transition-state theory on RPBE with PBEsol's prefactor run on single W adatom on Ru(0001) with Al in a quarter of its top layer (remark: not checked against measurements; the added element's arrangement is assumed) finished: single-path hopping rate in the most favourable direction at 25 °C = 1e-12 s⁻¹, single-path hopping rate in the most favourable direction at 100 °C = 8.5e-08 s⁻¹, single-path hopping rate in the most favourable direction at 250 °C = 0.034 s⁻¹, single-path hopping rate in the most favourable direction at 400 °C = 44 s⁻¹
transition-state theory on PBEsol with r2SCAN+rVV10's prefactor run on single Ru adatom on Mo(110) with Zr in a quarter of its top layer (remark: not checked against measurements; the added element's arrangement is assumed) finished: single-path hopping rate in the most favourable direction at 25 °C = 6.5e-14 s⁻¹, single-path hopping rate in the most favourable direction at 100 °C = 8.9e-09 s⁻¹, single-path hopping rate in the most favourable direction at 250 °C = 0.0064 s⁻¹, single-path hopping rate in the most favourable direction at 400 °C = 11 s⁻¹